Within GGA-PBE, Mg2Cu5 (I4/mmm) (ε_biax = +3% in the (001) plane) (remark: doubtful) is found to have an energy difference ΔE with respect to the unstrained lattice of 6.302 meV atom⁻¹.

Within GGA-PBEsol, HfO2 (Pca21) (uniaxial [010] strain of -1.6%) is found to have an energy difference ΔE with respect to the unstrained lattice of 2.957 meV atom⁻¹ and a σ_uniaxial (tensile > 0) of -5.134 GPa.